We ran r2SCAN on orthorhombic FeGa2N3 (Cmc2_1) and found that its lowest optical vibration at Γ is 120 cm⁻¹.

We ran r2SCAN+U on monoclinic AlCrO8V2 (C2/m) and found that its lowest optical vibration at Γ is 178 cm⁻¹.

When rhombohedral HfNiO3 (R3c) is calculated with r2SCAN+U, the lowest optical vibration at Γ is 144 cm⁻¹.

We ran r2SCAN+U on Na2CuTiO4 (C2/c) and found that its lowest optical vibration at Γ is 112 cm⁻¹.

When NiTa2O6 (P321) is calculated with r2SCAN+U, the lowest optical vibration at Γ is 65 cm⁻¹.

When columbite-type nickel niobate is calculated with r2SCAN+U, the lowest optical vibration at Γ is 77 cm⁻¹.

When orthorhombic iron antimonate (FeSbO4) (Cmmm) is calculated with r2SCAN+U, the lowest optical vibration at Γ is 134 cm⁻¹.

When tetragonal O6RuTi2 (P4_2/mnm) is calculated with r2SCAN, the lowest optical vibration at Γ is 70 cm⁻¹.